Simulation summary

MACE-MPA-0 (machine-learned potential) gives Rh6Hf7 [R-3m] an isotropic shear modulus μ (Hill approximation) of 54.20 GPa, a Young's modulus E in the Hill approximation of 145.6 GPa, a C11 of 243.1 GPa, a C12 of 87.40 GPa, a C13 of 112.5 GPa and a C33 of 286.7 GPa.